DFT results

formula & symmetry & system & functional & remark & result \\
\hline
the gas-phase reaction LuEt3 → LuEt2 + Et & - & - & r²SCAN-D4//PBE0-D3(BJ) & not checked against measurements & ΔH$_{diss}$(298 K) of the bond 256.8 kJ/mol \\
CHF3 adsorbed on amorphous Si3N4 with 4.3 NH2 and 4.3 NH per nm² & - & coverage 0.86 per nm², intact & rev-vdW-DF2//r²SCAN+rVV10 & not checked against measurements; one small patch, and a learned potential made the glass; the surface is metastable, as it has a lower form & energy of adsorption, negative when adsorption is favorable -0.50 eV \\
wurtzite GaN co-doped with Zn (25% of cation sites) and Nb (12.5% of cation sites) & - & σ = 0, single SQS configuration, Ga$_{30}$Zn$_{12}$Nb$_{6}$N$_{48}$ & r²SCAN & not checked against measurements & longitudinal sound velocity v$_{33}$^D 7.14 km s⁻¹ \\
free pair of neutral beryllium and nickel atoms & - & pair energy minus the sum of the isolated-atom energies, lowest state found & scalar-relativistic MP2 & not checked against measurements & pair potential V(r) at r = 0.1 Å 8025.6 eV; pair potential V(r) at r = 0.125 Å 5604.0 eV; pair potential V(r) at r = 0.15 Å 4092.6 eV; pair potential V(r) at r = 0.2 Å 2350.1 eV; pair potential V(r) at r = 0.25 Å 1440.5 eV; pair potential V(r) at r = 0.3 Å 933.0 eV \\
reaction ScCl* → Sc* + Cl* on Al/Sc-terminated Al3Sc(111) precovered with 12.1 N per nm² & - & 1.16 nm² surface supercell & harmonic transition-state theory on r²SCAN+rVV10//rev-vdW-DF2 & the same calculation in rev-vdW-DF2 missed its lab check on clean surfaces' barriers; the surface itself rearranges; the layer has a lower arrangement that the search missed; the barrier may be too high, as the path starts above the reactants' lowest state; the layer rearranges into a higher form than its reference, and a lower one may exist; may include a further rebuilding of the surface & log10(k$_{1}$/s⁻¹), forward step, T = 200 °C -2.0; log10(k$_{1}$/s⁻¹), forward step, T = 300 °C 0.6; log10(k$_{1}$/s⁻¹), forward step, T = 400 °C 2.4 \\
gaseous TiCl2(OH)2⁺ & - & doublet, cation of: dichlorodihydroxotitanium & ωB97X-D3(BJ) & - & titanium–chlorine distance (centre to ligand) 2.274 Å; titanium–oxygen distance (centre to ligand) 1.713 Å; angle between two Ti–Cl bonds 71 °; angle subtended at Ti by Cl and O 115 °; angle between two Ti–O bonds 117 ° \\
the reaction Ti(CH3CH(CH2)CH3)CpCl2* + H* → TiCpCl2* + CH3CH(CH3)CH3* on Al-terminated Al3Ti(110) & - & - & RPBE//rev-vdW-DF2 & - & barrier height from the separately adsorbed reactants 0.41 eV \\
wurtzite GaN with Be on 8.33% of the cation sites and Ti on 8.33% of the cation sites & - & stress-free, one quasi-random Ga40Be4Ti4N48 cell & r²SCAN+rVV10 & - & mean Born effective charge of Ga, ⊥ c 2.66 e; mean c-axis Born effective charge of Ga 2.81 e; mean Born effective charge of Be, ⊥ c 1.85 e; mean c-axis Born effective charge of Be 2.07 e; mean Born effective charge of Ti, ⊥ c 3.50 e; mean c-axis Born effective charge of Ti 3.92 e \\
gaseous PCl3 & - & name: phosphorus trichloride & PBE0-D3(BJ)//ωB97X-D3(BJ) & - & IE_v 10.27 eV \\
intermediate in the aqueous cleavage of the Si-Si bond of SiH2(OH)-Si(SiH3)(GeH3)2 (a cluster model of SiGe) by water & - & 3 further explicit waters, in pure water, direct path with no adduct; at this point: with the bond broken and a new group on the center & B3LYP-D4/C-PCM & - & Si–Si(leaving group) distance 4.816 Å \\
SiI$_{2}$N(C(CH$_{3}$)(NCH$_{3}$))(CH$_{3}$)* → Me-amd* + SiI$_{2}$* on Si-terminated IrSi(011) (b < a < c) & - & Me-amd: N,N'-dimethylacetamidinate & RPBE//rev-vdW-DF2 & not checked against measurements & ΔE$_{rxn}$ (species adsorbed separately) -0.73 eV \\
gas-phase reaction SiCl3(NSi2H6) → SiCl3 + NSi2H6 & - & NSi2H6: disilylamido & a collision-limit estimate on ωB97M-V//PBE0-D3(BJ) & not checked against measurements & maximum possible log10 k∞ at 200 °C, k∞ in s⁻¹ -33.6; maximum possible log10 k∞ at 300 °C, k∞ in s⁻¹ -24.2; maximum possible log10 k∞ at 400 °C, k∞ in s⁻¹ -17.7 \\
amorphous AlOF model & - & reaction Al* + 3 F* + HBr(g) → Al vacancy + AlF2Br(g) + HF(g) at a top Al atom (originally bonded to 4 F and 2 O), on a reconstructed surface, cell area 1.39 nm² & rev-vdW-DF2//r²SCAN+rVV10 & r2SCAN+rVV10 missed its lab check on which materials etch; one site of one small amorphous model & overall ΔE per removed atom 4.91 eV \\
cubic Ir$_{3}$Ge$_{7}$ & Im$\bar{3}$m, #229 & cell and coordinates from the r²SCAN meta-GGA & LAK + Boltzmann transport with a constant relaxation time & the same calculation in r2SCAN missed its lab check on Hall coefficients for a constant mean free path; its Fermi surface is small, so slight doping could change this greatly & ordinary R$_{H}$ at 295 K (low-field limit, negative if electron-like) 282 ×10⁻¹⁰ m³/C \\
4H-SiC & P63mc & Ge migration by the interstitial mechanism, path: the lowest for long-range travel within one plane, charge +2 & DD-r²SCAN & a rival form or path lies close; not checked against measurements & migration volume ΔV$_{m}$ = ∂E$_{m}$/∂P 1.7 Å³; slope of migration energy vs. tensile biaxial strain in the (001) plane -91 meV/%; (∂E$_{m}$/∂ε)_min over orientations, uniaxial stress along [100], tension positive -75 meV/%; maximum strain derivative of the migration barrier over orientations, uniaxial stress along [100] (tensile strain positive) 28 meV/% \\
amorphous InGaZnO4 (cooled at 270 K/ps) & - & O atom (bonded to 2 Ga and 2 Zn; 3.63 Å from the defect) at interstitial H (charge -1; as a hydroxyl; nearest metals Zn at 2.4 Å, Zn at 2.5 Å, In at 2.7 Å, In at 2.8 Å and Ga at 3.2 Å) & r²SCAN & not checked against measurements; a learned potential made the glass; metals trap two of the electrons, and in HSE06 such forms are almost never as stable as charge +1; without the cell's charged background, about 0.2 eV higher per unit of positive charge; with the core hole its sign may differ & initial-state O 1s binding energy relative to the average for oxygen in the defect-free film 0.18 eV; defect-induced initial-state shift in the O 1s binding energy of the same atom 0.13 eV \\
gas-phase reaction AsCl3 + H2O → AsCl2(OH) + HCl & - & - & transition-state theory on r²SCAN-D4//PBE0-D3(BJ) & not checked against measurements; the barrier from the reactants' complex may be much higher & log10 of the pseudo-first-order rate constant in s⁻¹ at 100 Pa of co-reactant and 200 °C -2.9; log10 of the pseudo-first-order rate constant in s⁻¹ at 100 Pa of co-reactant and 300 °C -2.0; log10 of the pseudo-first-order rate constant in s⁻¹ at 100 Pa of co-reactant and 400 °C -1.3 \\
bare Cu(111) & - & surface Cu atom (bonded to 9 Cu, and to Ta of the adsorbate; level with the adsorbate-free surface's top heavy atom) beside intact adsorbed TaF5, coverage 1.14 per nm² & r²SCAN ΔSCF on r²SCAN+rVV10 geometries & its lab check passed, but had no case like this & Cu 2p3/2 XPS peak position on a Fermi-referenced binding-energy scale calibrated with one measured line 932.79 eV; Cu 2p3/2 binding energy shift relative to the substrate peak -0.02 eV; Cu 2p3/2 initial-state shift vs. the substrate line -0.01 eV; final-state (screening) contribution to the Cu 2p3/2 binding energy shift from the substrate line -0.01 eV \\
diamond-cubic Ge & Fd-3m & interstitial H, at the measured lattice, charge +1, D3d symmetry, local vibrational mode: the highest of 2, an asymmetric Ge-H-Ge stretch & PBEsol & rough, as the stretch pulls hard on its neighbours & harmonic vibrational frequency (64-site supercell, single k-point) 1842 1/cm \\
the aqueous half-reaction [Ir(OH)4(H2O)2] + H⁺ + e⁻ ⇌ [Ir(OH)3(H2O)3] & - & - & PBE0-D3(BJ)/SMD//B3LYP-D4 with 12 explicit outer waters & the method's mean absolute error on like measurements is 0.19 V & standard reduction potential E° versus the standard hydrogen electrode 0.85 V \\
La-doped antipolar orthorhombic Pbca Hf$_{0.5}$Zr$_{0.5}$O$_{2}$ with 6.25% La on the cation sites and 1.56% charge-compensating O vacancies on the O sites & - & lattice-matched to the polar phase's (001) plane under +3% biaxial strain, own minimum-energy orientation, cation disorder from a single Hf$_{15}$Zr$_{15}$La$_{2}$O$_{63}$ SQS & HSE06 on r²SCAN+rVV10 geometries & not checked against measurements & relative energy with respect to the ferroelectric Pca2_1 film -5.7 meV per formula unit \\
CH$_{2}$CO on the (111) surface of iridium & - & - & rev-vdW-DF2 & - & d(C_ads–Ir_surf), shortest 2.06 Å; d(O_ads–Ir_surf), shortest 2.09 Å; maximum C-H bond length within the adsorbate 1.10 Å; carbon–carbon bond length in the adsorbate 1.45 Å; r(C–O) within the adsorbate 1.30 Å \\
Heusler ScAg$_{2}$In & - & cell and coordinates from the r²SCAN meta-GGA & r²SCAN + Boltzmann transport with a constant relaxation time & this method missed its lab check on Hall coefficients for a constant mean free path; the mean Hall coefficient's sign depends on the scattering that is assumed & ordinary R$_{H}$ at 295 K (low-field limit, negative if electron-like) -0.332 ×10⁻¹⁰ m³/C \\
pristine Ru(0001) & - & reaction Ru(chd)(CO)3 → Ru(chd)(CO)2* + CO* (Ru(chd)(CO)3 = tricarbonyl(1,3-cyclohexadiene)ruthenium) at a full inhibitor layer of (dimethylamino)trimethylsilane (bound by SiMe3(NMe2) → SiC5H14N* + ½ H2; 1.9 per nm²), 1.57 nm² surface unit cell & rev-vdW-DF2//r²SCAN+rVV10 & not checked against measurements; the inhibitors move aside, over an unknown barrier & energy change of reaction from isolated reactants to adsorbed products -2.54 eV \\